Computed values

## disordered RuO2 layer on Ru(0001), with 3.8 OH per nm² (a model of ruthenium's native oxide) versus amorphous SiO2 with 4.1 OH per nm², initial uptake of tricarbonyl(trimethylenemethane)ruthenium after the inhibitor aniline (100 Pa; a full layer wherever it stays), precursor at 10 Pa
transition-state theory on optB88-vdW//r2SCAN+rVV10 (no better than guessing on published processes) results
remark: r2SCAN+rVV10 missed its lab check on sticking probabilities; first steps on ideal surfaces, not a film's selectivity; one patch of a glass that a learned potential made; the limits are for a further step that takes 1 s or no time; the reference surface relaxed to a lower form; the slab has a lower form; this approach missed its lab check on selectivity; uptake on oxidised Ru may be too low
lower limit of log10 of the uptake rate on oxidised Ru over that on SiO2 (250 °C): -28.5
lower limit of log10 of the uptake rate on oxidised Ru over that on SiO2 (350 °C): -23.8
upper limit of log10 of the uptake rate on oxidised Ru over that on SiO2 (250 °C): -26.2
upper limit of log10 of the uptake rate on oxidised Ru over that on SiO2 (350 °C): -19.9